Calculated properties

According to r2SCAN on r2SCAN+rVV10 geometries, an N atom (in NH4, which has no bond to the surface; bonded to 4 H; donating 5 H bonds to O) of reacted NH3 (turned into NH4 (with H from the slab, with no bond to the surface)) on hydroxyl-terminated alpha-Al2O3(0001) with 5.1 terminal and 5.1 bridging OH groups per square nanometer (coverage = 0.73/nm2) (remark: other products may be lower) has a ground-state QTAIM charge of N of -1.35 e, a q_Bader(N) with the core hole (hole charge included) of -1.42 e and a number of electrons gained by the adsorbate on core-hole formation from Bader analysis, which overestimates the charge transfer of 0.22.
According to HSE06, a defect pair of an indium-for-hafnium substitution and a hydrogen interstitial defect in m-hafnium oxide (charge +1, spin 1/2, about C1 symmetry, nucleus: O with 2 Hf at 2.07 to 2.11 Å and 1 O at 2.32 Å, with the most spin) has a N_p↑ − N_p↓ in the atom's PAW sphere of 0.526 electrons.
According to LAK on r2SCAN geometries, an O atom (neighbours Zn at 1.92 Å (which has 3 O), Zn at 1.93 Å (4 O), Zn at 1.95 Å (4 O), Zn at 2.08 Å (5 O); 3.52 Å from the defect) at an O vacancy holding one H (charge 0; as H on metal; the missing O was bonded to 1 Ga and 3 Zn; nearest metals Zn at 1.7 Å, Zn at 2.0 Å, Zn at 2.1 Å, Ga at 2.2 Å and Zn at 3.3 Å) in amorphous ternary oxide containing gallium and zinc in a mole ratio of 1 to 2 (remark: a learned potential made the glass; this form is never the stable one in HSE06) has a N_s↑ − N_s↓ in the atom's PAW sphere of 0.006 electrons and a n_p↑ − n_p↓ within the atomic PAW sphere of 0.050 electrons.
According to PBEsol on HSE06 geometries, an iron-for-lanthanum substitution in hexagonal lanthanum oxide [P-3m1, trigonal] (charge +1, spin 3, about Cs symmetry, nucleus: Fe with 4 O at 1.90 to 1.92 Å, part of the defect and with the most spin) (remark: not a gapped ground state in this method) has an integrated spin magnetization in the atom's Voronoi volume of 3.908 electrons.
At the r2SCAN level, platinum diffusion via vacancies in diniobium nitride (Nb2N) [P-31m, trigonal] (substitutional on the Nb site, paired with V_Nb) shows a QTAIM charge of Pt in the ground-state configuration of -0.84 e, a Pt magnetic moment in the lowest-energy configuration of 0 μB, a ground-state relaxation volume of -3.8 Å3, a shortest Pt-N distance in the lowest-energy state of 2.26 Å and a shortest Pt-Nb distance in the lowest-energy state of 2.71 Å.
At the r2SCAN+rVV10 level, a substrate-free TiO2 film (tetragonal rutile, P42/mnm) with (110) orientation and 6 layers of cations (2×1 cell, bare, 1 Ce_Ti per 38 Å² cell, dopants in the middle layers) (remark: not checked against measurements) shows a solution energy (taking up fluorite CeO2 and giving off rutile TiO2) of 2.202 eV per Ce and a magnitude of the dopant-induced change in the vacuum potential step across the slab of 0.43 eV.
At the DD-r2SCAN + one-dimensional multiphonon theory with HSE06 coupling level, a defect pair of an arsenic-for-silicon substitution and a phosphorus-for-carbon substitution in 4H-silicon carbide (h site of C, k site of Si, net magnetization 0 μB in the +2 charge state and 1 μB in the +1 charge state, +2 charge state in a metastable structure) (remark: the same atoms are lower as another defect; one charge is never the lowest (negative U); the pair isn't bound at some charges; from an extrapolated curve; near or past the s-wave limit, so it only shows fast capture; such values missed their lab check badly, and real capture can be far faster) shows an electron capture cross section by direct multiphonon emission at room temperature for the defect in charge state +2 of 2e-13 cm².
At the r2SCAN+rVV10 level, the reaction Zr-O-H* + ZrCl4 → Zr-O-ZrCl3* + HCl (next cycle's ligand exchange; following O-H* + ZrCl4 → O-ZrCl3* + HCl and then O-ZrCl3* + H2O → O-ZrCl2(OH)* + HCl and then O-ZrCl2(OH)* + H2O → O-ZrCl(OH)2* + HCl and then O-ZrCl(OH)2* + H2O → O-Zr(OH)3* + HCl; the grafted Zr is bonded to one O and one OH of the surface) on α-cristobalite SiO2(101) with 4.9 single silanols per nm² (1.63 nm² cell) shows a slab HOMO energy vs. vacuum before reaction of -7.67 eV, a pre-reaction slab LUMO (vs. vacuum) of -1.26 eV and a μ_z(TS) − μ_z(initial surface) per cell with z pointing out of the surface of -0.69 e Å.
According to RPBE on r2SCAN geometries, Ti at an Ni site in a-Ni50Ta50 (avg. over sites) (remark: not checked against measurements; a learned potential made the glass; some hops end in hardly any well; only 1 site gave a value; sites were chosen for an easy hop of the host's atom) has a migration energy for exchange with a neighbouring Ni vacancy of 2.59 eV.
At the r2SCAN ΔSCF on r2SCAN+rVV10 geometries level, an S atom (in C4H9S; bonded to C, and to 2 Si of the surface) of reacted BuSH (split into C4H9S (on Si) and H (on Si)) on bare NiSi(010), in the setting Pnma, whose b is the shortest axis (coverage 0.89 per nm²) (remark: its lab check passed, but had no case like this; the thin slab distorts; the surface is metastable, as it has a lower form; other products may be lower) shows a S 2p3/2 BE (vs. E_F, one-point calibration to experiment) of 162.76 eV.
At the r2SCAN level, a rhodium interstitial defect in N2TaTi [I4_1/amd, tetragonal] (ordered alloy) (remark: not checked against measurements) shows a heat of solution of Rh from bulk rhodium of 7.44 eV.
According to HSE06 ΔSCF on r2SCAN+rVV10 geometries, a C atom (bonded to 2 H, C and Ga; C-C 1.52 Å, C-Ga 2.07 Å) of intact adsorbed GaEt3 on p(2×2) asymmetric-dimer reconstruction of clean Ge(100) (coverage = 0.78/nm2) (remark: its lab check passed, but had no case like this; at best metastable, as a reacted form is lower) has a C 1s binding energy (referenced to the vacuum level of the adsorbate-free surface, calibrated to one measured line) of 288.14 eV.
At the PBEsol level, H at the symmetric Σ7 [-111] tilt grain boundary on the (321) plane in bcc W (0.94 nm² per solute atom) (remark: only its sign in r2SCAN was checked against measurements) shows a Rice-Wang change in cleavage work per impurity atom (negative when embrittling), impurity at its minimum-energy site on either cleaved surface of -0.82 eV.
According to r2SCAN, a Ga atom (bonded to 4 O; 2.64 Å from the defect) at interstitial H (charge +1; as a hydroxyl; nearest metals Zn at 2.2 Å, Ga at 2.3 Å, Zn at 2.4 Å, Zn at 2.6 Å and Ga at 2.6 Å) in amorphous ternary oxide containing gallium and zinc in a mole ratio of 1 to 1 (remark: such values missed their lab check; a learned potential made the glass; the sign means little, as η is near 1) has a gallium-71 quadrupolar coupling C_Q of 13.0 MHz and a quadrupolar asymmetry of 0.99.
According to r2SCAN + Landauer transport, interstitial B at the Σ3 (112)[1-10] symmetric tilt grain boundary in L12 Al3Sc (solute concentration per unit boundary area: 1.22 nm⁻²) (remark: this method missed its lab check on pure metals' clean boundaries; may not be converged) has a ΔRA relative to the clean boundary of 0.14 fΩ m², an area-normalized resistance of 1.92 fΩ m², an electron reflection coefficient R (mean) of 51.9 % and a conductance per area from the Landauer formula of 0.2703 ×10¹⁵ S/m².
At the harmonic transition-state theory on r2SCAN+rVV10//rev-vdW-DF2 level, N2H4* → NH2NH* + H* on Ru(0001) precovered with 2.0 tmm nm⁻² (1.02 nm² cell, tmm: trimethylenemethane) (remark: the same calculation in rev-vdW-DF2 missed its lab check on clean surfaces' barriers; any barrier to entering the layer is left out) shows a log10 of the reactive uptake coefficient at 300 °C, excluding site blocking by the layer of 0.0.
According to r2SCAN, F on O's site next to Zr on Y's site in cubic Y2O3 [Ia-3] (charge 0, on the Y site with 6 O at 2.25 to 2.33 Å) (remark: such values missed their lab check) has an initial-state O 1s core-level binding energy shift relative to the pristine crystal for an atom 3.5 Å from the defect center of 0.11 eV, an initial-state contribution to the O 1s XPS binding-energy shift from the pristine crystal, averaged over 2 atoms 3.7 Å from the defect centre of 0.14 eV, an initial-state O 1s core-level binding energy shift relative to the pristine crystal for an atom 4.5 Å from the defect center of 0.07 eV, an initial-state O 1s core-level binding energy shift relative to the pristine crystal for an atom 4.7 Å from the defect center of 0.03 eV, an initial-state O 1s core-level binding energy shift relative to the pristine crystal for an atom 4.9 Å from the defect center of 0.20 eV and an initial-state O 1s core-level binding energy shift relative to the pristine crystal for an atom 5.5 Å from the defect center of -0.21 eV.
At the r2SCAN+rVV10 level, the polar Pca2₁ phase of HfO2 with 6.25 cat.% Sc and H on 3.12% of anion sites (σ = 0, single SQS configuration, Hf30Sc2O62H2) shows a crystal density of 10.109 g/cm³ and an effective frequency of the polar phonons of 322 1/cm.
At the HSE06 level, a defect pair of a sulfur-for-nitrogen substitution and a silicon-for-boron substitution in c-boron nitride (most stable configuration of each charge state) (remark: the pair may not be bound; not checked against measurements) shows an ε(+2/+1) − E_VBM at ΔV/V = -1.5% (hydrostatic) of 4.279 eV, an ε(+2/+1) − E_VBM at ΔV/V = +1.5% (hydrostatic) of 4.263 eV, a thermodynamic transition level +2/+1 above the valence band edge for -2% biaxial strain on (001), in the most stable defect orientation of 4.177 eV, a thermodynamic transition level +2/+1 above the valence band edge for +2% biaxial strain on (001), in the most stable defect orientation of 4.069 eV, a defect level E(+2/+1) − E_v in the most stable orientation, uniaxially stressed along [110] to -1% strain of 4.206 eV and a defect level E(+2/+1) − E_v in the most stable orientation, uniaxially stressed along [110] to +1% strain of 4.205 eV.
At the HSE06 level, O vacancy decorated with 2 H atoms near the amorphous La2O3/amorphous SiO2 interface (1.6 Å into the a-SiO2 from interface 1) (remark: one site in one model; this method missed its lab check) shows an A_iso(29Si) of the atom with the highest spin population, q = +1 of -1175.7 MHz.
At the rev-vdW-DF2//r2SCAN+rVV10 level, EtSH adsorbed on AlN(10-10), with one F on each top Al and one H on each top N (not dissociated, surface concentration 1.08E14 cm-2) (remark: not checked against measurements) shows a ΔE_ads (negative means binding) of -0.57 eV.
According to PBEsol ΔSCF on r2SCAN geometries, a strontium-for-gallium substitution in wurtzite gallium nitride [P6_3mc, hexagonal] (charge -1, atom: N with 3 Ga at 1.88 Å and 1 Sr at 2.33 Å, 2.3 Å from the defect) (remark: such values missed their lab check) has a N 1s core-level binding energy shift from the defect-free crystal of -1.39 eV.
According to r2SCAN ΔSCF on r2SCAN+rVV10 geometries, a surface Al atom (bonded to 8 Al, and to C of the adsorbate; 0.1 Å below the adsorbate-free surface's top heavy atom; one of 3 alike) beside reacted hexafluorobutadiene (split into 2 × F (on Al) and C4F4 (on Al)) on pristine Al(111) (coverage = 0.91/nm2) (remark: its lab check passed, but had no case like this; other products may be lower) has an Al 2p3/2 BE (vs. E_F, one-point calibration to experiment) of 72.59 eV, a XPS chemical shift of Al 2p3/2 from the substrate component of -0.06 eV, an initial-state contribution to the Al 2p3/2 core-level shift relative to the substrate peak of -0.13 eV and a final-state contribution to the Al 2p3/2 core-level shift relative to the substrate peak of 0.07 eV.
At the r2SCAN level, chlorine hopping between interstitial positions in tantalum hemicarbide (Ta2C) [P-3m1, trigonal] (in its stable configuration Cl displaces C and occupies its site, at the highest-energy transition state for 3D diffusion, Cl coordinated by 6 Ta and 1 C, host C off its regular sites) shows a QTAIM atomic charge q(Cl) of -1.31 e and a Cl Bader volume of 14.2 Å3.
According to HSE06, a substitutional chlorine impurity (Cl_O) in amorphous In-Ga-Zn-O of composition In:Ga:Zn = 1:3:6 (remark: a learned potential made the glass; not checked against measurements; some of the neutral vacancies are shallow in r2SCAN, and may ionise in a larger cell) has a standard deviation over sites of the Fermi level, counted upwards from the conduction band minimum, at which the ion takes two electrons and parts into a neutral O vacancy and a distant ion (charge +1) of 0.35 eV.
According to ωB97M-V/SMD//B3LYP-D4, HF-induced splitting of GeH2(SiH3)-SiH3 (SiGe model cluster) at its Ge–Si bond with H3O⁺ as co-reactant under aqueous conditions (+3 explicit H2O, [etchant] = 1 mol/L, preassociated, dissociative) (remark: this method missed its lab check) has a Gibbs energy change ΔG for forming the prereaction complex from the separated reactants at 25 °C of 30.6 kJ mol⁻¹, a Gibbs energy of the first transition state relative to the separated reactants (Ge-Si breaks and 2 H transfers, 25 °C) of 187.1 kJ/mol, a Gibbs free energy of the intermediate (bond cleaved, nothing in its place) relative to the separated reactants at 25 °C of 130.3 kJ mol⁻¹ and a free energy of the product complex with respect to the isolated reactants at 25 °C of 9.8 kJ mol⁻¹.
According to r2SCAN+rVV10//rev-vdW-DF2, Al(N(CH3)2)3Cl* decomposition to Al(N(CH3)2)3* + Cl* on the Al termination of NiAl(100) (remark: this method puts whole depositions too far uphill) has a ΔE_rxn (species adsorbed separately) of -0.17 eV.
According to r2SCAN + T-matrix and Boltzmann transport, a germanium-for-zinc substitution in zinc-blende ZnSe (neutral defects at 1e20 cm⁻³) (remark: this method missed its lab check) has an avg. phonon-defect scattering rate (ΔIFC only, f = 0.5 THz) of 0.91 ns⁻¹, an avg. phonon-defect scattering rate (ΔIFC only, f = 1 THz) of 100 ns⁻¹, an avg. phonon-defect scattering rate (ΔIFC only, f = 1.5 THz) of 77 ns⁻¹, an avg. phonon-defect scattering rate (ΔIFC only, f = 2 THz) of 47 ns⁻¹ and an avg. phonon-defect scattering rate (ΔIFC only, f = 3 THz) of 26 ns⁻¹.
At the rev-vdW-DF2 level, the reaction Zr(cyclo[C(CH2)CHCHCHCH])(CH3O)(MeCp)(CH3)* → Zr(CH3O)(MeCp)(CH3)* + cyclo[C(CH2)CHCHCHCH]* on Si-terminated ZrSi2(021) (axes c < a < b) shows a r(Zr···C) of the scissile bond in the transition structure of 2.64 Å, a magnitude of the imaginary vibrational wavenumber at the saddle point, slab kept rigid of 34 1/cm, a net atomic Bader charges summed over the adsorbate in the transition state of -0.64 e and a zero-point energy contribution to the forward activation barrier of -0.07 eV.
According to r2SCAN on r2SCAN+rVV10 geometries, a surface Zr atom (bonded to 8 O; 1.9 Å below the adsorbate-free surface's top heavy atom) beside intact adsorbed SiMe3(OEt) on hydroxylated monoclinic ZrO2(-111), with 4.5 bridging OH per nm² (coverage 0.75 per nm²) (remark: a bond of the surface opens) has a ground-state QTAIM charge of Zr of 2.67 e and a q_Bader(Zr) with the core hole (hole charge included) of 2.71 e.
According to DD-PBE0 on HSE06 geometries, a defect pair of a lanthanum-for-zirconium substitution and a nitrogen-for-oxygen substitution in ordered Hf0.5Zr0.5O2 [Pc, monoclinic] (polar orthorhombic polymorph, (001) planes occupied alternately by hafnium and zirconium, net charge +1, electron spin 1/2, at the oxygen position averaging 2.19 Å from 2 Hf and 2 Zr, symmetry close to C1) has a total hafnium spin population of 0.00 electrons, a total lanthanum spin population of 0.00 electrons, a total nitrogen spin population of 0.66 electrons, a total oxygen spin population of 0.34 electrons and a total zirconium spin population of 0.00 electrons.
According to PBE0-D3(BJ)/SMD//B3LYP-D4, Si-Si bond cleavage in SiH(SiH3)F-SiH3 (a cluster model of silicon) by NH2O⁻ in aqueous solution (associative attack at 1 molar etchant, with 3 more water molecules included explicitly) (remark: this method missed its lab check) has a Gibbs energy change ΔG for forming the prereaction complex from the separated reactants at 25 °C of 23.4 kJ mol⁻¹, a Gibbs energy change from the separated reactants to the first intermediate (adduct) at 25 °C of -33.7 kJ mol⁻¹, a free energy of intermediate 2, with the bond cleaved and a new group on the centre, relative to the isolated reactants at 25 °C of 15.1 kJ mol⁻¹, a ΔG(TS3, Si–O formation) vs. separated reactants at 25 °C of 27.3 kJ mol⁻¹, a Gibbs free energy of intermediate 3 (bond cleaved, new group on the central atom) relative to the separated reactants at 25 °C of 23.6 kJ mol⁻¹ and a free energy of the product complex with respect to the isolated reactants at 25 °C of -108.7 kJ mol⁻¹.